Q: What does r2SCAN give for the barium manganese oxide BaMnO$_{2}$ in Pna2$_{1}$, #33?
A: The cell volume per atom is 18 A^3/atom.